Simulation summary

Q: What does r2SCAN+D3(BJ) give for GaLu2N5Y2 in R-3m, No. 166 (remark: without LO-TO splitting)?
A: The highest zone-center phonon is 611 cm⁻¹.

Task: estimate the r²SCAN result for Sc3InN4 in Pm-3m (at 3 GPa) (remark: without LO-TO splitting).
Answer: highest zone-center phonon 555 cm⁻¹

Task: estimate the PET-OMAD-S (machine-learned potential) result for Al3AsIn2P4 in R3m, No. 160 (remark: without LO-TO splitting).
Answer: highest zone-center phonon 434 cm⁻¹

Q: What does PET-OMAD-S (machine-learned potential) give for HgP2Rb4 in R-3m, No. 166 (remark: without LO-TO splitting)?
A: The highest zone-center phonon is 326 cm⁻¹.

Task: estimate the r²SCAN result for LaY3Pd4O10 in Pm (+2.4% biaxial strain in the (001) plane, other dimensions held) (remark: without LO-TO splitting).
Answer: highest zone-center phonon 569 cm⁻¹

Task: estimate the r²SCAN result for Cu5Ga in Cmmm (+2% biaxial strain in the (001) plane, other dimensions held) (remark: without LO-TO splitting).
Answer: highest zone-center phonon 217 cm⁻¹

Task: estimate the r²SCAN result for AsCsN2 in Fd-3m, No. 227 (remark: doubtful: two programs disagree under PBEsol; without LO-TO splitting).
Answer: highest zone-center phonon 1107 cm⁻¹

Task: estimate the r²SCAN result for Pd2Ta3 in I4/mmm, No. 139 (under biaxial strain of +1% in the (001) plane) (remark: without LO-TO splitting).
Answer: highest zone-center phonon 183 cm⁻¹

Q: What does PET-OMAD-S (machine-learned potential) give for AuPt5 in P4/mmm, No. 123 (pressurized to 10 GPa) (remark: without LO-TO splitting)?
A: The highest zone-center phonon is 209 cm⁻¹.

Q: What does LDA give for Cu2Si in Fm-3m, No. 225 (remark: without LO-TO splitting)?
A: The highest zone-center phonon is 347 cm⁻¹.

Task: estimate the r²SCAN result for Co3CuNbTa in R3m, No. 160 (under biaxial strain of +3% in the (0001) plane) (remark: without LO-TO splitting).
Answer: highest zone-center phonon 381 cm⁻¹

Q: What does rVV10 give for MnSiO3 in Pmma (remark: not the ground state; without LO-TO splitting)?
A: The highest zone-center phonon is 1011 cm⁻¹.

Q: What does GGA-PBEsol give for O4PbSr3 in Amm2, No. 38 (under biaxial strain of +3% in the (100) plane) (remark: without LO-TO splitting)?
A: The highest zone-center phonon is 297 cm⁻¹.

Q: What does GGA-PBEsol give for GeN4SnZn2 in I-4, No. 82 (uniaxial strain ∥ [001]: +1%) (remark: without LO-TO splitting)?
A: The highest zone-center phonon is 696 cm⁻¹.

Task: estimate the GGA-PBEsol result for Al4As3Ga2N3 in Cm, No. 8 (remark: without LO-TO splitting).
Answer: highest zone-center phonon 678 cm⁻¹

Task: estimate the r²SCAN result for GeNiPd in P4/nmm, No. 129 (under biaxial strain of +0.75% in the (110) plane) (remark: without LO-TO splitting).
Answer: highest zone-center phonon 292 cm⁻¹